Computed values

We ran HISS on a defect pair of Ni at an interstitial site and a substitutional Al atom in diamond cubic elemental silicon (net spin 1 μB at charge 0 and 0 μB at charge -1) and found that its configuration coordinate displacement ΔQ for the 0/-1 transition is 2.07 amu^½ Å and its maximum atomic displacement between charge states 0 and -1 is 0.24 Å.

We ran DFT-HSE06 on a defect pair of an Y substitutional on Zr and a Ti substitutional on Hf in hafnium zirconate (Pc, #7) (polar orthorhombic phase, Hf and Zr in alternate (001) planes, charge 0, spin 1/2, about C1 symmetry, nucleus: O with 2 Hf at 2.02 to 2.19 Å and 1 Zr at 2.16 Å, 4.96 Å from the atom with the most spin) (remark: a lower, rearranged state exists) and found that its smallest-magnitude principal value of the ¹⁷O hyperfine tensor is -0.19 MHz, its ¹⁷O A-tensor eigenvalue of intermediate magnitude is -0.24 MHz, its largest-magnitude principal value of the ¹⁷O hyperfine tensor is -12.2 MHz and its core spin-polarisation contribution to A_iso(¹⁷O) is 3.25 MHz.

When a Co substitutional on Ga in monoclinic gallium sesquioxide (on the Ga site with 6 O neighbours at a mean 2.00 Å, net spin 0 μB at charge 0 and 1 μB at charge -1, in a metastable form at charge -1) is calculated with DFT-HSE06 (remark: the spin is unsure; a lower electronic state was found), the trap level Et − Ev (-1/0) is 3.33 eV and the trap depth Ec − Et (-1/0) is 0.88 eV.

We ran HSE06-D3(BJ)//r²SCAN+rVV10 on the ligand transfer F* + Ga(CH3)3 → CH3* + GaF(CH3)2, which hands CH3 to a top In atom (originally bonded to 6 F) on InF3 surface with (01-12) orientation (1.17 nm² cell) (remark: not checked against measurements) and found that its energy of the deepest minimum found relative to the separated reactants is -1.97 eV and its ΔE_rxn from the most strongly bound state found to the separated products is 2.16 eV.

We ran DFT-PBEsol on the Al impurity on the (111) surface of elemental rhodium (Fm-3m, #225) (unreconstructed, with the B step (close-packed, with a triangular microfacet), on the vicinal (332) surface with terraces 12.3 Å wide, one Al per 8.0 Å of step, with Al as an adatom on the terrace, in an hcp hollow) (remark: converged only to about 0.04 eV) and found that its work function minus that of the bare surface is -0.25 eV.

We ran ωB97M-V//ωB97X-D3(BJ) on the reactant complex of the gas-phase abstraction Rh(EtCp)(cod) + OH → Rh(cyclo[C(CHCH3)CHCHCHCH])(cod) + H2O (doublet; cod: 1,5-cyclooctadiene) (remark: not checked against measurements) and found that its 298 K enthalpy referenced to the isolated reactants is -68.0 kJ/mol.

When an O atom (bonded to 1 In and 3 Zn; 3.33 Å from the defect) at an O vacancy (charge +2; the missing O was bonded to 2 In and 2 Zn; nearest metals Zn at 2.2 Å, In at 2.5 Å, Zn at 2.6 Å, In at 2.6 Å and Zn at 3.3 Å) in amorphous In-Zn-O with In:Zn = 1:2 is calculated with DFT-r2SCAN (remark: such values missed their lab check; a learned potential made the glass), the C_Q(¹⁷O) is -2.08 MHz and the quadrupolar asymmetry parameter ηQ is 0.87.

When ZrO2:Y,Cl (Pbcn, Y cation fraction 6.25%, Cl anion fraction 3.12%) (stress-free, one quasi-random Zr30Y2O62Cl2 cell) is calculated with DFT-r2SCAN (remark: not checked against measurements), the energy relative to the polar o-phase (Pca2_1) is 44.8 meV per formula unit.

When an unsupported 1.31-nm-thick nanosheet with (110) faces, made of Ru2Al3 (I4/mmm, #139) (6 atomic layers) is calculated with PBEsol + non-self-consistent spin-orbit coupling on rescaled r²SCAN geometries, the density of states at the Fermi level is 0.574 states/(eV atom).

When extra Cl atom at an interstitial site near the amorphous Al2O3/amorphous InGaZnO4 interface (0.9 Å into the amorphous InGaZnO4 from interface 1, bonded to 1 Ga + 1 Zn at charge +1, bonded to 1 Ga + 1 Zn at charge -1) is calculated with DFT-HSE06 (remark: one site in one model; the defect moves or rebonds away from this site), the net magnetic moment (spin only) in charge state -1 is 0.00 μB, the Cl–Ga bond length, the shortest bond of the Cl atom, in charge state -1 is 2.225 Å and the atomic charge of Cl in the intrinsic atomic orbital basis, charge state -1 is -0.27 e.

When an In atom (bonded to 5 O; 2.06 Å from the defect) at an O vacancy (charge +2; the missing O was bonded to 1 In and 2 Ga; nearest metals Ga at 1.7 Å, Ga at 1.8 Å, In at 2.1 Å, Ga at 2.9 Å and Ga at 3.2 Å) in amorphous In-Ga-O with In:Ga = 1:1 is calculated with HSE06 on r²SCAN geometries (remark: such values missed their lab check, which had only other elements; a learned potential made the glass; includes a lasting rearrangement of the glass), the ¹¹⁵In quadrupole coupling C_Q (eQV_zz/h) is -324 MHz.

We ran DFT-PBEsol on Fe on Mo's site at the 1/2⟨111⟩ 71° mixed dislocation in Mo (Im-3m) (Burgers vector 1/2⟨111⟩, line along ⟨111⟩, glide plane (110), one defect per 8.1 Å of line) and found that its dNN(Fe) at the dislocation core is 2.37 Å, its Löwdin charge on Fe at the dislocation core is 0.34 e, its m_Hirshfeld(Fe) at the dislocation core is 0.87 μB, its core-centre distance of the minimum-energy site is 1.4 Å and its Voronoi excess volume of its most favourable core site before segregation is -3.4 %.

When the etch step (*O)3Si(OH) + HF(g) + H2O(g) → (*O)3SiF + H2O(g) + H2O(g) (HF replacing OH, with H2O as the proton's relay) on silylated a-SiO2 (OSiMe3: 2.1 nm⁻², OH: 2.1 nm⁻²) (at the Si that starts bonded to O at 1.60, O at 1.61, O at 1.62 and O at 1.65 Å, whose 1.62 Å bond breaks, 1.45 nm² cell) is calculated with HSE06-D3(BJ)//r²SCAN+rVV10 with a CCSD(T) cluster correction (remark: r2SCAN+rVV10 missed its lab check on barriers; one patch of a glass that a learned potential made; one site of one small amorphous model), the E_act (adsorbed reactants → TS) is 0.97 eV, the transition-state energy minus the sum of the isolated reactant energies is -0.02 eV, the reverse activation energy relative to the adsorbed products is 1.04 eV and the overall energy barrier (largest increase from any state to a subsequent one, including desorption) is 1.05 eV.

When the reaction Se-Se + CH3OH → Se-OCH3 + H-Se of one molecule with one Se-Se bond in non-crystalline GeSe2 (at one 2.34 Å bond picked as typical, with the attacked Se bonded to 1 Se and 1 Ge, and the leaving Se to 1 Se and 1 Ge at an angle of 98° to the bond, before the molecule comes) is calculated with r²SCAN+rVV10 (remark: a learned potential made the glass), the QTAIM charge of the attacked Se center is -0.23 e and the net atomic charge of the leaving Se from Bader analysis is -0.19 e.

When the reaction Ni(Me-amd)2* → Ni(CH3NC(CH3)NCH2)(Me-amd)* + H* on Al/Ni-terminated NiAl(110) precovered with 11.0 H per nm² (1.64 nm² cell, Me-amd: N,N'-dimethylacetamidinate) is calculated with r²SCAN+rVV10//rev-vdW-DF2 (remark: the same calculation in rev-vdW-DF2 missed its lab check on clean surfaces' barriers; the clean surface was searched harder than the layer), the ΔEa,app (covered − clean), with gas-phase reference states is 1.08 eV.

When interstitial H in hexagonal La2O3 (P-3m1) (charge -1, D3d symmetry) is calculated with PBEsol at r²SCAN's lattice, the H–O separation averaged over 6 neighbours of the defect's hydrogen atom (70-site supercell, single-k-point sampling) is 2.551 Å.